Computed values

[r2SCAN+rVV10] C36H42O2 (P-1, triclinic): hole mass (at 8° from the normal to the ab plane) = 8.6 m_e, hole mass (at 9° from a) = 42 m_e
[r2SCAN] Rb2NaAl3F12 (P21/m): hole mass (along b) = 20 m_e, hole mass (at 22° from the normal to the bc plane) = 28 m_e
[r2SCAN+rVV10] C11H18N4S3 (P2_1, monoclinic): hole mass (along a) = 1.2 m_e, hole mass (along b) = 13 m_e, hole mass (normal to the ab plane) = 21 m_e
[r2SCAN] BeSnAsP (Cc, monoclinic): hole mass (normal to the bc plane) = 0.14 m_e, hole mass (along b) = 0.76 m_e, hole mass (along c) = 0.95 m_e
[r2SCAN] AuNp(PO4)2 (P-1): hole mass (at 24° from [10−1]) = 11 m_e, hole mass (at 3° from [101]) = 32 m_e, hole mass (at 3° from the normal to the ac plane) = 42 m_e
[r2SCAN] monoclinic PrAl3(BO3)4: hole mass (along b) = 2.0 m_e, hole mass (along [101]) = 4.7 m_e, hole mass (at 23° from [10−1]) = 23 m_e
[r2SCAN] Li4PbSnO6 (C2): hole mass (at 3° from the normal to the ab plane) = 2.0 m_e, hole mass (along b) = 3.4 m_e, hole mass (at 3° from a) = 3.9 m_e
[r2SCAN+rVV10] (H3O)CdCl3 (Pnma, orthorhombic): hole mass (along a) = 1.6 m_e, hole mass (along b) = 2.0 m_e
[r2SCAN+rVV10] ErYCl3 (C2/m, monoclinic): hole mass (along a) = 1.8 m_e, hole mass (along b) = 2.6 m_e
[r2SCAN+rVV10] hexagonal K3Bi (P6_3cm, hexagonal): hole mass (in the ab plane) = 9.9 m_e, hole mass (along c) = 4.5 m_e
[r2SCAN] Ni2In-type CaH2 (P6_3/mmc, hexagonal): hole mass (in the ab plane) = 0.19 m_e, hole mass (along c) = 2.8 m_e
[r2SCAN] Ag5BiS4 (Pmmn): hole mass (along a) = 0.21 m_e, hole mass (along b) = 2.3 m_e, hole mass (along c) = 3.8 m_e
[r2SCAN+U] Li2Fe3VO8 (R-3m, rhombohedral): hole mass (in the ab plane) = 1.5 m_e, hole mass (along c) = 2.8 m_e
[r2SCAN] KEr2CuSe4 (Cmcm, orthorhombic): hole mass (along a) = 0.33 m_e, hole mass (along c) = 1.2 m_e, hole mass (along b) = 2.8 m_e
[r2SCAN+rVV10] Ga4GeSb2Se (I-42m, tetragonal): hole mass (in the ab plane) = 0.32 m_e, hole mass (along c) = 0.39 m_e
[r2SCAN+rVV10] CH6N2 (P21/c): hole mass (along b) = 1.4 m_e, hole mass (at 2° from c) = 2.8 m_e, hole mass (at 2° from the normal to the bc plane) = 22 m_e
[r2SCAN] KH2PO4 (P-1, triclinic): hole mass (at 2° from [110]) = 6.1 m_e, hole mass (at 25° from [1−1−1]) = 27 m_e
[r2SCAN+U] CeScCl5 (P2_1/m, monoclinic): hole mass (along a) = 4.4 m_e, hole mass (along b) = 11 m_e
[r2SCAN] Cm2O3 (P-3m1, trigonal): hole mass (in the ab plane) = 3.4 m_e, hole mass (along c) = 3.6 m_e
[r2SCAN+rVV10] Cs6H3ClF2 (C2/m): hole mass (along b) = 9.5 m_e, hole mass (at 23° from [101]) = 23 m_e, hole mass (at 18° from [10−1]) = 29 m_e
[r2SCAN+rVV10] IrV2S6 (P-1, triclinic): hole mass (at 18° from [1−10]) = 2.0 m_e, hole mass (at 15° from [11−1]) = 5.2 m_e, hole mass (at 13° from [101]) = 6.2 m_e
[r2SCAN] Li3AtCl2 (Imm2, orthorhombic): hole mass (along a) = 0.31 m_e, hole mass (along b) = 25 m_e, hole mass (along c) = 30 m_e
[r2SCAN] Ba2SiO4 (Pnma, orthorhombic): hole mass (along b) = 1.1 m_e, hole mass (along c) = 3.6 m_e, hole mass (along a) = 6.2 m_e
[r2SCAN+U+rVV10] Na2Mn2Cl7 (C2/m, monoclinic): hole mass (at 14° from a) = 1.5 m_e, hole mass (along b) = 6.5 m_e, hole mass (at 14° from the normal to the ab plane) = 7.9 m_e